Calculated properties

- Zn2SSe (space group R3m), at 3 GPa: MACE-MPA-0 (machine-learned potential) cell volume per atom 21.0 Å^3/atom